{"compound": "vapor-phase conversion of NbBr5 to Nb(CH3CH(CH3)O)Br4 by protonolysis with CH3CH(CH3)OH (byproduct HBr)", "method": "transition-state theory with Eckart tunneling on PBE0-D3(BJ)//ωB97X-D3(BJ)", "remark": "the same calculation in ωB97M-V missed its lab check on rates; overstated, as the saddle lies below the reactants", "log10(k∞/cm³ molecule⁻¹ s⁻¹) at 100 °C": -14.5, "log10(k∞/cm³ molecule⁻¹ s⁻¹) at 200 °C": -14.7, "log10(k∞/cm³ molecule⁻¹ s⁻¹) at 300 °C": -14.9, "log10(k∞/cm³ molecule⁻¹ s⁻¹) at 400 °C": -15.0}
{"compound": "gas-phase abstraction MoH2(EtCp)2 + CH3 → MoH(EtCp)2 + CH4", "method": "transition-state theory with Eckart tunneling on PW6B95-D3(BJ)//ωB97X-D3(BJ)", "remark": "not checked against measurements", "log10(k∞/cm³ molecule⁻¹ s⁻¹) at 100 °C": -13.2, "log10(k∞/cm³ molecule⁻¹ s⁻¹) at 200 °C": -13.1, "log10(k∞/cm³ molecule⁻¹ s⁻¹) at 300 °C": -13.1, "log10(k∞/cm³ molecule⁻¹ s⁻¹) at 400 °C": -13.0}